DFT results

TiCoAl2 [P4/mmm]
functional: MACE-MPA-0 (machine-learned potential)
C44: 130.7 GPa
polycrystalline Poisson's ratio ν (Hill average): 0.266
longitudinal wave velocity of the polycrystalline aggregate: 7.379 km/s
vt (polycrystal): 4.170 km/s
θD from elastic constants: 573.0 K

Ga2AlNP2 [P3m1]
functional: DFT (r2SCAN)
V/N: 17.2 A^3/atom

Ca2Al2S2Se3 [P-3m1]
functional: r2SCAN+D3(BJ)
hole effective mass (harmonic mean over directions): 0.680 m₀

Lu2GeTe [I-42d]
functional: PET-OMat-S (machine-learned potential)
B0: 38 GPa

RaSrSTe [Cm]
functional: DFT (r2SCAN)
hole effective mass (harmonic mean over directions): 0.520 m₀
energy relative to the R3m ordering: 19.59 meV atom⁻¹

CsSbN2 [Fd-3m], at 2 GPa
functional: evGW0@r2SCAN
calculated minimum direct band gap: 2.057 eV

TlGaSSe [P63mc]
functional: MACE-MPA-0+D3(BJ) (machine-learned potential)
Hill-averaged shear modulus GH: 12.29 GPa
Hill Young's modulus EH: 32.26 GPa
C11: 58.63 GPa
C12: 20.48 GPa
C13: 14.07 GPa
C33: 46.37 GPa

W2B3 [Cmcm], in the unit cell of Cr2B3
functional: DFT (r2SCAN)
average distance from each atom to its closest neighbor: 1.894 angstrom
average first-shell bond length around the W site: 2.217 angstrom

CoReAs2 [P63/mmc]
functional: MACE-MPA-0 (machine-learned potential)
heat of formation: 0.03 eV per atom

Mo2TiSiC4 [P3m1]
functional: DFT (r2SCAN)
calculated band gap Eg: 0.00 eV

AgBi2S3F [P2_1/m]
functional: PBEsol+D3
V/N: 20.4 A^3/atom

NbPtCu4 [F-43m]
functional: hybrid DFT (HSE06)
density of electronic states g(E) within roughly 0.2 eV on either side of the Fermi level: 0.391 states/eV per atom

Al7P3As3Sb [Imm2]
functional: PET-OMAD-S (machine-learned potential)
Hill-averaged shear modulus GH: 35.89 GPa
Hill Young's modulus EH: 92.12 GPa
polycrystalline Poisson's ratio ν (Hill average): 0.283
Vickers hardness (empirical model): 5.420 GPa
longitudinal wave velocity of the polycrystalline aggregate: 5.995 km/s
vt (polycrystal): 3.297 km/s

FrCu3S2 [P-3m1]
functional: DFT (PBEsol)
static εr: 7.2

Ga4Se3S2 [C2/m]
functional: TM
density of electronic states g(E) within roughly 0.2 eV on either side of the Fermi level: 0.198 states/eV per atom

Ta2Ir5Mn [Amm2]
functional: BEEF-vdW
net magnetization: 0.33 μ_B/atom

TaRuFeIn [F-43m]
functional: DFT (PBEsol)
B0: 232 GPa

CrGa12 [Im-3]
functional: hybrid DFT (HSE06)
calculated band gap Eg: 0.00 eV

MgHfPtZn [P4_2/mmc]
functional: r2SCAN+rVV10
density of electronic states g(E) within roughly 0.2 eV on either side of the Fermi level: 0.429 states/eV per atom

Mn3PbGe2 [P6/mmm]
functional: DFT (LDA)
V/N: 15.2 A^3/atom

ZrSnS4 [P-4m2], under uniaxial strain of -3% in the [001] direction
functional: DFT (PBEsol)
calculated band gap Eg: 0.87 eV

lead metatantalate [Pmma]
functional: hybrid DFT (HSE06)
calculated band gap Eg: 3.69 eV

Sr3AsClBr2 [P4/mmm], -0.5% (001) biaxial strain
functional: hybrid DFT (HSE06)
a: 6.144 angstrom
unit cell dimension c: 6.291 angstrom
density ρ: 3.727 g/cm3
average distance from each atom to its closest neighbor: 3.072 angstrom
shortest Cl–X distance (X in the first shell): 3.072 angstrom
longest Cl–X distance (X = first-shell neighbor): 3.072 angstrom

Mg2VO3 [C2/m]
functional: AM05
calculated band gap Eg: 0.00 eV

LuScGe2O7 [C2]
functional: DFT (PBEsol)
remark: without LO-TO splitting
highest Γ-point phonon frequency: 910 cm-1

Ru4Pt2NiAl7 [C2/m]
functional: DFT (PBEsol)
softest optical mode frequency at q = 0 (negative if unstable): 115.7 cm-1

AgTlMnTe2 [F222]
functional: DFT (PBEsol)
hole effective mass (harmonic mean over directions): 0.404 m₀
maximum local spin moment: 3.907 Bohr magnetons

MgSn2Se2Te [Fmm2]
functional: PET-OMat-S (machine-learned potential)
V/N: 27.6 A^3/atom

HfSn2Se6 [R-3], -1% (0001) biaxial strain
functional: HSE06+D3
calculated minimum direct band gap: 1.330 eV
strain energy: 2.243 meV atom⁻¹
direction-averaged in-plane stress σip (positive for tension): -1.302 GPa

PtRhNiAl3 [P4mm]
functional: HISS+SOC
density of electronic states g(E) within roughly 0.2 eV on either side of the Fermi level: 0.221 states/eV per atom

MoMnCo6 [P-6m2]
functional: DFT (PBEsol)
remark: doubtful
net magnetization: 0.10 μ_B/atom

BaEuCu2Se2F2 [P4mm]
functional: PET-OMat-S (machine-learned potential)
V/N: 19.5 A^3/atom